amorphous Al61Si39 oxide by HSE06 hybrid DFT (remark: a learned potential made the glass) -> calculated Eg including tail states 5.639 eV
glassy (Al2O3)0.584(Ta2O5)0.124(SiO2)0.23(Sc2O3)0.062 by r2SCAN meta-GGA (remark: a learned potential made the glass) -> calculated Eg including tail states 4.040 eV
glassy (SiO2)0.773(La2O3)0.227 by HSE06 hybrid DFT (remark: a learned potential made the glass) -> calculated Eg including tail states 5.844 eV
glassy (SiO2)0.824(Al2O3)0.106(Y2O3)0.071 by HSE06 hybrid DFT (remark: a learned potential made the glass) -> calculated Eg including tail states 6.007 eV
amorphous Si56Ta22Y22 oxynitride with 23% N by HSE06 hybrid DFT (remark: a learned potential made the glass) -> calculated Eg including tail states 3.949 eV
glassy Si0.66Al0.34O1.073N0.505 by HSE06 hybrid DFT (remark: a learned potential made the glass) -> calculated Eg including tail states 4.647 eV
amorphous Si79Al12Ti9 oxynitride with 37% N by HSE06 hybrid DFT (remark: a learned potential made the glass) -> calculated Eg including tail states 2.822 eV
glassy (SiO2)0.851(Y2O3)0.149 by HSE06 hybrid DFT (remark: a learned potential made the glass) -> calculated Eg including tail states 5.858 eV
amorphous La55Si36Y9 oxynitride with 20% N by HSE06 hybrid DFT (remark: a learned potential made the glass) -> calculated Eg including tail states 4.303 eV
amorphous Al59Si23Y18 oxide by HSE06 hybrid DFT (remark: a learned potential made the glass) -> calculated Eg including tail states 5.526 eV
glassy Si0.69Sr0.31O1.067N0.415 by HSE06 hybrid DFT (remark: a learned potential made the glass) -> calculated Eg including tail states 4.143 eV
amorphous Si65Sc25Ta10 oxide by HSE06 hybrid DFT (remark: a learned potential made the glass) -> calculated Eg including tail states 5.213 eV
glassy (MgO)0.51(SiO2)0.49 by r2SCAN meta-GGA (remark: a learned potential made the glass) -> calculated Eg including tail states 4.211 eV
amorphous Si48Sr47Ti5 oxynitride with 39% N by HSE06 hybrid DFT (remark: a learned potential made the glass) -> calculated Eg including tail states 3.677 eV
glassy Al0.44Si0.4Ta0.16O1.447N0.276 by HSE06 hybrid DFT (remark: a learned potential made the glass) -> calculated Eg including tail states 3.996 eV
glassy (SiO2)0.56(SrO)0.321(TiO2)0.083(Ta2O5)0.036 by r2SCAN meta-GGA (remark: a learned potential made the glass) -> calculated Eg including tail states 3.418 eV